DFT results

orthorhombic TaMo2BC (Pmc21) was studied in rSCAN (remark: doubtful: it includes the strain energy of another functional's geometry), where its mixing energy relative to TaMo2B2 and TaMo2C2 in the P4/mbm structure equals 55.13 meV/atom.
Within SevenNet-0 (machine-learned potential), tetragonal Fe4Pt3Ni7 (P4/mmm) is found to have a formation energy per atom of -0.02 eV per atom.
The (100) surface of ScNb2Si2 (P4/mbm) (6.9 Å film) was studied in HISS, where its D(E) averaged from about 0.2 eV below to about 0.2 eV above E_F equals 0.582 states/eV per atom.
Within HISS+SOC, the cubic Cs2RbAsF6 (110) surface (Fm-3m) (6.6 Å film) (remark: doubtful: it includes the strain energy of another functional's geometry) is found to have a γ_surf of 0.08 J/m^2.
The (11-20) surface of Zn2InSb2 (P-3m1) (4.3 Å film) was studied in GGA-PBEsol, where its γ_surf equals 0.42 J/m^2.
the orthorhombic MgNiSn2 (100) surface (Cmmm) (6.9 Å film) was studied in r²SCAN, where its E_vac − E_F equals 4.28 eV.
the tetragonal Mg2CdZn2S5 (100) surface (I-4m2) (3.9 Å film) was studied in N12, where its ionization energy equals 5.95 eV.
Within HSE12s, neutral interstitial gold in monoclinic CaNi4Au8 (C2/m) (26-atom cell) (remark: doubtful: a label or description may not fit the structure that was computed) is found to have a D(E) averaged from about 0.4 eV below to about 0.4 eV above E_F of 0.352 states/eV per atom.
The neutral lanthanum vacancy in tetragonal MgLa2Sn9 (P4/mmm) (24-atom cell, from the pure elements) was studied in HSE (remark: doubtful: it includes the strain energy of another functional's geometry), where its E_form equals 2.96 eV.
A neutral tin-on-manganese antisite in tusionite (MnB2SnO6) (40-atom cell) was studied in PBEsol+DMFT, where its max. long-lived d moment (PM state) equals 4.870 μB and its highest instantaneous on-site magnetic moment of the d electrons equals 4.883 μB.
Within MACE-MPA-0 (machine-learned potential), LaPd5Ag2 (I4/mmm) (remark: without LO-TO splitting) is found to have a highest optical phonon frequency at Γ of 152 1/cm.
The (110) surface of Sc3Ru2Ir (P4/mmm) (9.0 Å film) was studied in r²SCAN, where its average distance from each atom to its closest neighbor equals 2.716 Å, its height difference between the highest and lowest nuclei in the film equals 6.830 Å and its smallest interatomic separation equals 2.688 Å.
Within GGA-PBEsol, the orthorhombic Sr2GdO4 (100) surface (Pbam) (9.2 Å film) is found to have a D(E) averaged from about 0.2 eV below to about 0.2 eV above E_F of 0.680 states/eV per atom, a spin polarization near the Fermi level of 99.88 % and a largest single-site spin moment (m_max) of 6.665 μB.
Within HSE06+D3, a sheet of AsNbO4 (P-1) (1 layer) is found to have an ionization energy of 7.27 eV.
monoclinic Pd5Te (C2/m) was studied in PET-OMat-S (machine-learned potential), where its volume per atom equals 16.6 A^3/atom.
Within r²SCAN, the γ-copper(I) iodide (110) surface (F-43m) (10.5 Å film) is found to have a computed min. direct gap of 2.023 eV. Experimentally, bulk CuI (γ, zincblende, F-43m) has a band gap of 3.12 eV (0 K, direct).
Within MEAM (force field), orthorhombic Ni5Al (Pmmn) (remark: doubtful: it relaxed to a cell whose proportions differ from the given one's by over 8%) is found to have a volume per atom of 11.2 A^3/atom.
Neutral interstitial arsenic in monoclinic Ga2AlN2As (Pm) (24-atom cell) was studied in LDA, where its D(E) averaged from about 0.4 eV below to about 0.4 eV above E_F equals 0.134 states/eV per atom.
Within vdW-DF, Hg substituting for Al (site 4 of 6) in Ru2NiAgAl6 (C2) (1 in 18) is found to have a D(E) averaged from about 0.4 eV below to about 0.4 eV above E_F of 0.255 states/eV per atom.
Within HISS, the tetragonal Li2EuGeS4 (100) surface (I-42m) (16.2 Å film) (remark: doubtful: it includes the strain energy of another functional's geometry) is found to have a γ_surf of 0.46 J/m^2.
A zirconium substitutional on tantalum in monoclinic Ta2Nb4Si5 (C2/c) (1 in 8) was studied in r²SCAN, where its ΔE_sub equals 0.08 eV.
Within GGA-PBEsol, neutral hydrogen at an interstitial site in rhombohedral Sc6IrO12 (R-3) (38-atom cell) is found to have a net spin magnetisation per cell of 5 μB and a largest single-site spin moment (m_max) of 1.116 μB.
Within PBEsol+D3, monoclinic Cd2Hg2ZnSe2S3 (Cm) (remark: doubtful: the gap is so narrow that the bands may be inverted) is found to have a harmonic average of the effective mass of holes over crystal directions of 0.086 mₑ.
the orthorhombic V4Pd (100) surface (Fmmm) (9.2 Å film) was studied in HSEsol, where its E_vac − E_F equals 3.86 eV.
The (100) facet of tetragonal plutonium oxybromide (PuOBr) (P4/nmm) (4.0 Å film) was studied in r²SCAN, where its CBM depth below vacuum equals 3.58 eV.
monoclinic Sb2SSe2 (C2/m) was studied in r²SCAN+D3(BJ), where its median energy of optical transitions equals 2.455 eV.
tetragonal Ti2FeIr (P4/mmm) was studied in PET-OMat-S (machine-learned potential) (remark: without LO-TO splitting), where its highest optical phonon frequency at Γ equals 324 1/cm.
NbVMoSi2 (Cmmm) was studied in vdW-DF (remark: doubtful: it includes the strain energy of another functional's geometry), where its formation energy per atom equals -0.32 eV per atom.
Within r²SCAN, the neutral palladium vacancy in rhombohedral palladium trifluoride (PdF3) (R-3c) (32-atom cell, Pd-rich) (remark: doubtful) is found to have an E_form of 4.14 eV.
Within r²SCAN+rVV10, the neutral fluorine vacancy (next to 1 Ni) in a sheet of NiBi2F8 (33-atom cell) (remark: doubtful) is found to have an ionization energy of 5.42 eV.
the tetragonal Mg4FeRh5 (101) surface (P4/mmm) (9.0 Å film) was studied in GGA-PBEsol, where its D(E) averaged from about 0.2 eV below to about 0.2 eV above E_F equals 0.720 states/eV per atom, its spin polarization near the Fermi level equals 9.57 % and its largest single-site spin moment (m_max) equals 3.213 μB.
A silver substitutional on iridium in tetragonal TiIrAl5 (P4/mmm) (1 in 4) was studied in WC, where its D(E) averaged from about 0.4 eV below to about 0.4 eV above E_F equals 0.479 states/eV per atom.